DFT results

[PBEsol] Al3CuP2Se2 (space group P-4m2) (remark: doubtful): mean electronic relative permittivity = 8.300, mean lattice thermal conductivity at 300 K = 9.993 W/(m K), lattice thermal conductivity across the c axis at 300 K = 12.18 W/(m K), lattice thermal conductivity along the c axis at 300 K = 5.621 W/(m K), mean lattice thermal conductivity at 300 K with a single isotope of each element = 10.16 W/(m K), long-wavelength refractive index (mean over directions) = 2.881
[LDA] potassium hexaiodotellurate(IV) (space group Fm-3m): mean electronic relative permittivity = 5.597, long-wavelength refractive index (mean over directions) = 2.366, birefringence (extraordinary less ordinary index) = 0.000
[AK13] TlAg2CsCl4 (space group P2/m), in the unit cell of CsK2TlCl4: mean electronic relative permittivity = 2.604, long-wavelength refractive index (mean over directions) = 1.614
[PBEsol] Be4K4AsP3 (space group Imm2) (remark: doubtful): mean electronic relative permittivity = 6.610, long-wavelength refractive index (mean over directions) = 2.571
[r2SCAN] PdRb2AsP (space group P2_1/m), -1.2% (001) biaxial strain (remark: doubtful): mean electronic relative permittivity = 6.668, long-wavelength refractive index (mean over directions) = 2.582
[r2SCAN] TlHBr2 (space group I4/mcm): mean electronic relative permittivity = 4.072, long-wavelength refractive index (mean over directions) = 2.018
[r2SCAN] KNaPb2Br6 (space group R3): mean electronic relative permittivity = 3.806, long-wavelength refractive index (mean over directions) = 1.951, birefringence (extraordinary less ordinary index) = 0.015
[PBEsol] Al4GaPAs4 (space group Imm2), 6 GPa (remark: doubtful): mean electronic relative permittivity = 9.511, long-wavelength refractive index (mean over directions) = 3.084
[PBEsol] Pb3CdTe4 (space group C2/m) (remark: doubtful): mean electronic relative permittivity = 27.98, long-wavelength refractive index (mean over directions) = 5.290
[r2SCAN] Rb2SeCl4I2 (space group I4/mmm): mean electronic relative permittivity = 4.223, long-wavelength refractive index (mean over directions) = 2.055
[HLE16] V3NbO10 (space group P1): mean electronic relative permittivity = 4.322, long-wavelength refractive index (mean over directions) = 2.079
[LDA] ZnHgMg2TeSe3 (space group Pmm2) (remark: doubtful): mean electronic relative permittivity = 7.401, long-wavelength refractive index (mean over directions) = 2.720